{"compound": "rock-salt lanthanum monoxide", "space_group": "Fm-3m, cubic", "system": "biaxially strained by -3% in the (001) plane", "method": "HSE06", "density of states within about 0.2 eV of the Fermi level [states/eV per atom]": 0.387, "mean Fermi velocity [10⁵ m/s]": 9.142}